Simulation summary

## Na$_2$PdO$_3$ (space group #12)
PBEsol results
static k value: 11.3

## GaAl$_5$SbAs$_5$ (space group #156), under biaxial strain of -1.5% in the (0001) plane
TPSSh results
calculated minimum vertical band gap: 0.960 eV
elastic strain energy: 5.566 meV per atom
⟨σ$_∥$⟩ (tension positive): -2.452 GPa

## ordered In$_{0.25}$Ga$_{0.75}$P$_{0.5}$As$_{0.5}$ (space group #115)
HSE12 results
calculated minimum vertical band gap: 1.789 eV

## B2 MnZn (space group Pm-3m), on the lattice of MnAl
v2-sregTM results
net spin moment: 1.60 Bohr magnetons per atom

## FeGa$_2$ (space group #225)
r2SCAN results
remark: not the ground state; doubtful
volume: 14.8 Å³ per atom

## ScAlN2 (space group R3m), +3% uniaxial strain along [0001], other dimensions held
HSE06 results
calculated band gap: 4.11 eV

## Sr2Ca2Pb2P2BiSb (space group Cm)
HSE06 results
calculated minimum vertical band gap: 0.874 eV

## Ba$_2$LaTaO$_6$ (space group #148)
MACE-MPA-0+D3(BJ) (machine-learned potential) results
remark: without LO-TO splitting
highest-frequency Γ mode without LO–TO splitting: 755 cm⁻¹